Computed values

- AlLuO₆Sc₂ (R3, rhombohedral): GGA-PBE (remark: doubtful) m_e* 2.79 m₀
- Ag3Au5 (I4/mmm), +2% biaxial strain in the (110) plane, other dimensions held: EAM (force field) strain energy per atom 11.57 meV atom⁻¹, half-trace of the in-plane stress tensor (compression negative) 5.169 GPa
- AlGaIn₂O₆ (P-6m2, hexagonal), +1.5% shear, axes [0001] and [11-20]: GGA-PBE ⟨d_NN⟩ 1.983 Å, d_min(Al–first shell) 1.888 Å, longest Al–neighbour distance in the first coordination sphere 1.922 Å
- CrHfNO (R3m, rhombohedral), fixed HfTiNO cell: GGA-PBEsol electronic DOS in a window of about ±0.2 eV centered on the Fermi energy 0.432 states/eV per atom, average electron speed at the Fermi level 2.489 10⁵ m/s, spin polarisation of the electronic states near the Fermi level -82.41 %, max. atomic spin moment m_s 1.138 μB
- AlNi₆Pt (P4/mmm, tetragonal): EAM (force field) (remark: without LO-TO splitting) highest Γ-point phonon frequency 334 cm^-1
- cubic BaO₃Ti (Pm-3m, cubic): BLYP ν_VRH 0.234, longitudinal sound speed in the polycrystalline material 7.038 km/s, aggregate shear-wave velocity V_S 4.146 km/s, θ_D^el 575.0 K; vs observed: BaO3Ti (P4mm): longitudinal speed of sound 5.47 km/s (thickness mode of piezoelectric plate), transverse speed of sound 3160 m/s (298 K, poled ceramic, constant D); BaO3Ti (tetragonal, P4mm): Poisson's ratio 0.332 (polycrystal, 293 K, isotropic average from single-crystal data)
- Bi₂GaLaO₆ (R3, rhombohedral): r²SCAN+rVV10 calculated band gap 2.9 eV
- CaCu₃Zn₂ (Cmmm, orthorhombic), uniaxial [100] strain of +1.5%: revPBE (remark: doubtful: the k-mesh, or the interpolation on it, may be too coarse) electronic DOS in a window of about ±0.2 eV centered on the Fermi energy 0.450 states/eV per atom